Computed values

hybrid DFT (HSE06) gives Se on F's site in alpha-AlF3 in R-3c (with the pure elements as reservoirs) (remark: not checked against measurements) a formation energy ΔE_f with the Fermi level at the center of the bandgap of 7.85 eV, an equilibrium charge state for a mid-gap Fermi level of 0.00 e, a defect formation energy at the valence band maximum (q = +4) of -4.07 eV, a defect formation energy at the valence band maximum (q = +3) of -2.91 eV, a defect formation energy at the valence band maximum (q = +1) of 3.45 eV and a defect formation energy at the valence band maximum (q = 0) of 7.85 eV.

HISS + one-dimensional multiphonon theory with HSE06 coupling gives C on Si's site next to Hf on Si's site in β-Si3N4 in P63/m (net spin 1 μB at charge -1 and 0 μB at charge -2) (remark: it has rearranged away from the named sites; the carrier changes its orbital on the way; one vibration describes it poorly; from an extrapolated curve; other routes probably dominate; such values missed their lab check badly, and real capture can be far faster) a direct multiphonon hole capture cross-section at 300 K, charge state -2 of 9.9e-15 cm².

r2SCAN+rVV10 gives an O dangling bond (backed by two Hf) near the interface of amorphous HfO2 on monolayer MoS2 (1.4 Å into the amorphous HfO2 from interface 2) (remark: one site in one model; the same calculation in HSE06 missed its lab check) an ε(0/-1) − E_VBM (monolayer MoS₂) of 0.06 eV.

B2GP-PLYP-D3(BJ)//ωB97X-D3(BJ) predicts that the gas-phase ion-pair formation e⁻ + YCl2(OtBu) → YCl(OtBu)⁺ + Cl⁻ + e⁻ (remark: not checked against measurements) has a thermochemical reaction threshold ΔE(0 K) of 7.60 eV.

hybrid DFT (HSE06) gives the complex formed by S at a substitutional site and Sn at a substitutional site (S_Si–Sn_Si) in elemental silicon (S = 1/2 center, net charge +1, symmetry ~C3v) (remark: probably depends on the cell's size) an integrated spin density summed over all S sites of 0.04 electrons, an integrated spin density summed over all Si sites of 0.89 electrons and an integrated spin density summed over all Sn sites of 0.07 electrons.

DD-PBE0 on HSE06 geometries gives the complex formed by Zn replacing Al and Zn replacing Al (Zn_Al–Zn_Al) in sapphire (aluminum(III) oxide) (charge +1, spin 3/2, about C1 symmetry, nucleus: Al with 6 O at 1.83 to 1.98 Å, 1.95 Å from the atom with the most spin) (remark: the ground state is unsure; the isotropic part lacks core polarization) an isotropic hyperfine parameter a for ²⁷Al of -9.37 MHz and an axial part b of the aluminum-27 hyperfine interaction (A∥ = A_iso + 2b) of -0.16 MHz.

harmonic transition-state theory on r2SCAN+rVV10//rev-vdW-DF2 gives the elementary step *CHC → *C2 + *H on the Si/Ti-terminated (131) facet of TiSi₂ (C54 structure, a < b < c) (remark: the same calculation in rev-vdW-DF2 missed its lab check on barriers) a log10 of the forward rate constant in s⁻¹ at 200 °C of 3.6, a log10 of the forward rate constant in s⁻¹ at 300 °C of 5.3, a log10 of the forward rate constant in s⁻¹ at 400 °C of 6.5 and a log10 k_b (s⁻¹ per site, unit coverages) at 300 °C of 6.1.

G0W0@ωB97X-D3(BJ)//ωB97X-D3(BJ) gives gaseous BBr3(NHMe2) (name: tribromo(dimethylamine)boron) a binding energy of occupied level 13 counted down from the HOMO, degenerate levels counted once of 19.2 eV.